{"compound": "cubic ZrNi4In", "space_group": "F-43m", "method": "HSE", "calculated bandgap energy [eV]": 0.00}
{"compound": "tetragonal V4Pt3Co", "space_group": "P4/mmm", "method": "optPBE-vdW", "calculated bandgap energy [eV]": 0.00}
{"compound": "tetragonal ordered In2.5Ga0.5Te4", "space_group": "I-4", "method": "HSE", "calculated bandgap energy [eV]": 0.00}
{"compound": "Rb2Pb3Te5", "space_group": "C2/m", "method": "HISS", "calculated bandgap energy [eV]": 0.36}